According to DFT-HSE06, AuInTeSe (#1) (remark: doubtful: it includes the strain energy of another functional's geometry) has an energy relative to the composition-weighted average of AuInTe₂ and AuInSe₂ in their P1 forms of 12.75 meV per atom.